Calculated properties

Crystal, Space group, System, Theory, Remark, Result
α-cristobalite SiO2(101) surface with 4.9 single silanol groups/nm², -, "reaction O-Y(C5H5)2* + H2O → O-Y(C5H5)(OH)* + CpH (co-reactant's ligand exchange; following O-H* + YCp3 → O-Y(C5H5)2* + CpH; the grafted Y is bonded to one O and one OH of the surface), cell area 1.63 nm²", HSE06-D3(BJ)//r²SCAN+rVV10, not checked against measurements, "energy of the separated products relative to the separated reactants 0.76 eV; ΔE from infinitely separated reactants to infinitely separated products for the best of the sites tested -0.04 eV; reaction energy ΔEr before product desorption, referenced to the separated reactants -0.25 eV; energy of desorption of the volatile reaction product 1.01 eV"
"Si(100)-(2×1), with one OH and one H on each dimer, and every OH on the same side of the row", -, "surface O atom (bonded to H and Si, and to Hf of the adsorbate; donating an H bond to N; 0.1 Å above the adsorbate-free surface's top heavy atom) beside intact adsorbed Hf(NEtMe)4, coverage 0.42 per nm²", HSE06 ΔSCF on r²SCAN+rVV10 geometries, "its lab check passed, but had no case like this; the surface is metastable, as it has a lower form; at best metastable, as a reacted form is lower", binding energy Eb of the oxygen 1s level with respect to the vacuum level of the surface without adsorbates (calibrated to one measured line) 535.95 eV
the reaction SiH3Cl* → SiH2Cl* + H* on Si-terminated CoSi2(111) precovered with 6.3 CH2CHCH2 per nm², -, 1.12 nm² cell, r²SCAN+rVV10//rev-vdW-DF2, "not checked against measurements; the surface itself rearranges; the layer rearranges into a higher form than its reference, and a lower one may exist; the search may have missed a lower arrangement of the layer", "reaction energy E_rxn, non-interacting separate adsorbates 0.45 eV"
non-crystalline In–Ga–Zn oxide with [In]:[Ga]:[Zn] = 4:1:1, -, "O atom (bonded to 1 In, 1 Ga and 2 Zn; to 1 In, 1 Ga and 1 Zn without the defect; 3.07 Å from the defect) at interstitial H (charge -1; as a hydroxyl; nearest metals Zn at 2.4 Å, In at 2.6 Å, In at 2.7 Å, In at 3.0 Å and In at 3.3 Å)", LAK on r²SCAN geometries, "such values missed their lab check; a learned potential made the glass; metals trap two of the electrons, and in HSE06 such forms are almost never as stable as charge +1; includes a lasting rearrangement of the glass", ¹⁷O quadrupole coupling constant (C_Q) -2.69 MHz
monoclinic HfO2, P21/c, "C on O's site next to Ca on Hf's site, charge +2, on the O site with 3 Hf at 2.04 to 2.14 Å, atom: C with 2 O at 1.30 to 1.34 Å, 3 Hf at 2.45 to 2.78 Å and 1 Ca at 2.52 Å, part of the defect", HSE06 ΔSCF on r²SCAN geometries, such values missed their lab check, C 1s BE shift referenced to the C_i defect with charge +4 -3.22 eV
H2O2* dissociation to 2 OH* on the Mo(110) surface covered with 4.5 N(CH3)2 per nm², -, supercell area of 1.12 nm², RPBE//rev-vdW-DF2, not checked against measurements, "reaction energy E_rxn, non-interacting separate adsorbates -4.44 eV"
gas-phase ion-pair formation e⁻ + Cu(nacnac)(SMe2) → Cu(SMe2)⁻ (as loosely held pieces) + nacnac⁺ (rearranged) + e⁻, -, "nacnac: N,N'-dimethyl-2,4-pentanediiminato", PBE0-D3(BJ)//ωB97X-D3(BJ), not checked against measurements; a ground state's spin is unsure, minimum energy thermochemically required for the reaction at 0 K 7.39 eV
ruthenium oxide RuO2, P42/mnm, "V_O–P complex, P coordinated to 3 O, host Ru displaced off-site, vacancy formation energy included, P from PH3 releasing H2, removed O referenced to elemental O", r²SCAN, "not checked against measurements; run without spin, though r2SCAN would give the crystal moments", heat of solution without zero-point correction 1.82 eV; ZPE-corrected solution energy 1.68 eV
pristine Ir(111), -, "surface Ir atom (bonded to 9 Ir, and to Cl and Ti of the adsorbate; 0.1 Å above the adsorbate-free surface's top heavy atom; one of 2 alike) beside the adsorbed product of the step TiCl4 → TiCl3* + Cl*, adsorbed at an areal density of 0.98/nm²", PBEsol ΔSCF on r²SCAN+rVV10 geometries, "its lab check passed, but had no case like this; the product may have lower forms", "Ir 4f7/2 core-level binding energy (CLBE, Fermi-level reference, aligned to one measured peak) 60.47 eV; Ir 4f7/2 core-level shift with respect to the substrate line -0.34 eV"
4H-SiC, -, "Hg_Si, 4H polytype, charge +1, spin 3/2, on the hexagonal site of Si, about C3v symmetry, nucleus: C with 4 Si at 1.88 to 1.89 Å, 2.88 Å from the atom with the most spin, mean of 6 alike", r²SCAN on HSE06 geometries, in a test radical the isotropic part was over 25% off the all-electron value, carbon-13 contact hyperfine coupling 4.53 MHz; b(¹³C) (where A∥ = a + 2b) 1.65 MHz
C1 N4 Si2, Aea2, Pt_i, HSE06, -, "closest platinum–nitrogen distance, charge state +2 2.07 angstrom; closest platinum–carbon distance, charge state 0 2.04 angstrom; closest platinum–carbon distance, charge state -1 1.93 angstrom; closest platinum–carbon distance, charge state -2 2.01 angstrom; closest platinum–carbon distance, charge state -4 1.88 angstrom"
amorphous TiSi2O6, -, one Ar atom, PBE0-D3(BJ) on r²SCAN+rVV10 geometries, not checked against measurements; a learned potential made the glass; in some cells counted from a lower form of the glass, "dissolution energy at the most favourable site (referenced to the free gas, negative for binding, 5-cell median) -0.23 eV"
monoclinic ZrO2, P21/c, "Si on Zr's site next to Sr on Zr's site, charge -2, C1 symmetry", HSE06 at r²SCAN's lattice, the structure may be metastable in r2SCAN, average Si–O bond length over 4 bonds to the defect Si 1.640 angstrom
"AlN(10-10) with OH and H coadsorbed on all surface Al and N sites, respectively (one per site)", -, "reaction O-H* + AlMe3 → O-AlMe2* + CH4 (first ligand exchange), cell area 0.93 nm²", r²SCAN+rVV10, -, TS bond length of the new H-C bond 1.67 angstrom; TS bond length of the new Al-O bond 1.93 angstrom; TS bond length of the scissile O-H bond 1.05 angstrom; TS bond length of the scissile Al-C bond 2.16 angstrom; lower bound on the imaginary barrier frequency ω‡ 353 cm⁻¹
the aqueous cleavage of the Ge-O bond of Ge(OH)-OGeOH (a cluster model of GeO) by HF with H3O⁺, -, "3 further explicit waters, etchant at 1 mol/L, its parts already together, associative path", r²SCAN-D4/SMD//B3LYP-D4, this method missed its lab check, "relative Gibbs energy of intermediate 1 (adduct, 25 °C, separated reactants = 0) -28.5 kJ mol⁻¹; Gibbs energy of the second transition state relative to the separated reactants (Ge-F forms, Ge-O breaks and H transfer, 25 °C) 0.2 kJ/mol; G_rel of intermediate 2 (adduct, 25 °C, reference: reactants at infinite separation) -36.9 kJ mol⁻¹; Int3 adduct free energy vs. free reactants (25 °C) -44.0 kJ mol⁻¹; Gibbs energy of the fourth transition state relative to the separated reactants (Ge-O forms and Ge-O breaks, 25 °C) -26.8 kJ/mol; product-complex free energy at 25 °C, referenced to the free reactants -42.5 kJ mol⁻¹"
pristine TiN (100) facet, -, "surface Ti atom (bonded to 5 N, and to S of the adsorbate; 0.1 Å below the adsorbate-free surface's top heavy atom) beside intact adsorbed SO2, adsorbed at an areal density of 0.86/nm²", r²SCAN+rVV10, -, shortest Ti–N bond 2.07 angstrom; length of the longest titanium–nitrogen bond 2.17 angstrom; r(Ti_surf–S_ads) 2.59 angstrom
reaction AlH3(N(CH3)3)* → AlH3* + N(CH3)3* on Al-terminated Al3Ta(110) precovered with 7.2 Br per nm², -, supercell area of 1.4 nm², rev-vdW-DF2, the layer has a lower arrangement that the search missed; the surface itself rearranges; may include a further rebuilding of the surface; the saddle is mainly another motion than the bond's breaking, "Al-N bond length in the transition state (breaking bond) 3.57 angstrom; rigid-slab imaginary frequency at the first-order saddle point, given as a positive number 48 cm⁻¹; net atomic Bader charges summed over the adsorbate in the transition state -0.52 e; ΔZPE‡ (forward) -0.05 eV"
"ZrO2 + 12.5 at.% Ga (cation basis), orthorhombic Pbca, antipolar, with 3.12% of O sites empty to balance the dopant charge", -, "in-plane cell vectors of the polar phase's (111) plane scaled by +2% biaxial strain, own orientation of lowest energy, one special quasi-random Zr28Ga4O62 cell", r²SCAN+rVV10, -, average effective coordination number of Ga 5.0; average bond length of Ga 1.970 angstrom; average effective coordination number of Zr 6.5; average bond length of Zr 2.148 angstrom; average effective coordination number of O 3.3; average bond length of O 2.124 angstrom
non-crystalline In-Zn oxide of metal composition In:Zn = 2:1, -, "O atom (neighbours Zn at 1.92 Å (which has 4 O), In at 2.07 Å (6 O), In at 2.09 Å (5 O)), quenched sample no. 4, free of defects, convolved with a 1 eV broadening function, energies calibrated on the observed peak of ZnO", LAK with a full core hole on r²SCAN geometries, not checked against measurements; a learned potential made the glass, O K-edge XAS peak cross-section (1st of 3 peaks) 0.74 Mb; absolute height of the 2nd of 3 peaks in the oxygen K-edge absorption spectrum 0.93 Mb; maximum cross-section of the 3rd of 3 peaks in the O K-edge absorption spectrum 0.38 Mb
cubic Sc2O3, Ia-3, "nearest-neighbor Zr_Sc–Al_Sc pair, charge -1, C1 symmetry, atom: the defect's Al, with 6 O as neighbours", RPBE at r²SCAN's lattice, -, "Einstein frequency along the stiffest axis (all other atoms fixed, 80-site supercell, single k-point) 429 cm⁻¹"
symmetrically dimerized bare diamond(100)(2×1) surface, -, "surface C atom (bonded to 3 C, and to O of the adsorbate; 0.1 Å above the adsorbate-free surface's top heavy atom) beside reacted MeOH (split into CH3O (on C) and H (on C)), adsorbed at an areal density of 0.99/nm²", HSE06 ΔSCF on r²SCAN+rVV10 geometries, other products may be lower, binding energy Eb of the carbon 1s level with respect to the vacuum level of the surface without adsorbates (calibrated to one measured line) 292.08 eV; C 1s core-level shift with respect to the substrate line 1.08 eV
amorphous Ga-Zn oxide (Ga:Zn = 5:1), -, "O atom (bonded to 3 Ga; 3.53 Å from the defect) at interstitial H (charge -1; as H on metal; nearest metals Zn at 1.7 Å, Ga at 1.7 Å, Ga at 2.6 Å, Ga at 2.6 Å and Ga at 3.3 Å)", LAK on r²SCAN geometries, such values missed their lab check; a learned potential made the glass; usually not the lowest form at this charge, ¹⁷O quadrupole coupling constant (C_Q) 4.12 MHz
amorphous InGaZnO4, -, metal with a share of the trapped electrons at an O vacancy holding one H (charge -1; with two electrons trapped on metals), HSE06 on r²SCAN geometries, such values missed their lab check; a learned potential made the glass; some sites may ionize in a larger cell; some sites include a lasting rearrangement of the glass; most sites are probably less stable than at charge +1, "mean ⁶⁷Zn abs(C_Q), 5 sites bonded to 4 O 13.9 MHz"
CH3CH2O* on Ru(0001) at an acac precoverage of 2.5 nm⁻², -, "1.59 nm² cell, acac: acetylacetonate", rev-vdW-DF2, an adsorbed state may be short-lived, "net charge of the adsorbed species by Bader analysis -0.52 e; work function change upon adsorption, ΔΦ -0.11 eV; highest harmonic vibrational frequency of the adsorbate 3018 cm⁻¹"